aqueous-phase Si-N cleavage by HF + HCl in Si(NHSiH3)(NH2)2-NHSiH3 (SiN cluster model) (reactants plus 3 explicit H2O, preformed etchant complex conc. 1 M, associative mechanism) was studied in PBE0-D3(BJ)/SMD//B3LYP-D4 (remark: this method missed its lab check), where its Gibbs energy of the third intermediate relative to the separated reactants (adduct, 25 °C) equals -116.2 kJ/mol, its Gibbs energy of the fourth transition state relative to the separated reactants (Si-N breaks, 25 °C) equals -105.7 kJ/mol and its Gibbs energy of the product complex relative to the separated reactants (25 °C) equals -122.7 kJ/mol.
Within PBE0-D3(BJ)/SMD//B3LYP-D4, the aqueous SiF3-OSi(OH)3 + H3PO4 reaction (Si–O cleavage, SiO2 cluster model) (extra explicit waters: 2, etchant: 1 M, mechanism: associative) (remark: this method missed its lab check) is found to have a Gibbs energy of the third intermediate relative to the separated reactants (adduct, 25 °C) of 41.1 kJ/mol and a Gibbs energy of the product complex relative to the separated reactants (25 °C) of 23.7 kJ/mol.
the aqueous cleavage of the Si-O bond of SiF3-OSn(OH)3 (a cluster model of a silicate of Sn) by OH⁻ (3 further explicit waters, etchant at 1 mol/L, associative path) was studied in r²SCAN-D4/SMD//B3LYP-D4 (remark: this method missed its lab check; includes the metal's uptake of water; the metal may hold too few waters; forms with a further bridge, which can be much lower, were left out), where its Gibbs energy of the third intermediate relative to the separated reactants (adduct, 25 °C) equals -110.5 kJ/mol, its Gibbs energy of the fourth intermediate relative to the separated reactants (adduct, 25 °C) equals -109.7 kJ/mol, its Gibbs energy of the fifth transition state relative to the separated reactants (Si-O breaks, 25 °C) equals -83.9 kJ/mol and its Gibbs energy of the product complex relative to the separated reactants (25 °C) equals -106.8 kJ/mol.
Within LC-ωPBE-D3(BJ)/SMD//B3LYP-D4, the aqueous cleavage of the Si-N bond of SiF3-NHSiH3 (a cluster model of silicon nitride) by OH⁻ (6 further explicit waters, etchant at 1 mol/L, associative path) (remark: this method missed its lab check) is found to have a Gibbs energy of the third intermediate relative to the separated reactants (adduct, 25 °C) of -78.5 kJ/mol, a Gibbs energy of the fourth transition state relative to the separated reactants (Si-N breaks, 25 °C) of -62.5 kJ/mol and a Gibbs energy of the product complex relative to the separated reactants (25 °C) of -95.2 kJ/mol.